Computed values

SevenNet-l3i5 (machine-learned potential) gives HfZr3O8 (I-42m) a mixing energy relative to HfO2 and ZrO2 in the P42/nmc structure of 0.820 meV atom⁻¹. HSE06 gives Hf3ZrO8 (I-42m) a mixing energy relative to HfO2 and ZrO2 in the P42/nmc structure of 0.695 meV atom⁻¹.